Calculated properties

A (100)-oriented surface of Y₂Pd₂Cu₃ (C2/m) (4.4 Å film) was studied in DFT (PBEsol), where its surface energy equals 1.32 J/m².
The (10-10) surface of NiAuIn2 (P-3m1) (14.4 Å film) was studied in hybrid DFT (HSE06) (remark: doubtful: it includes the strain energy of another functional's geometry), where its surface energy equals 0.81 J/m².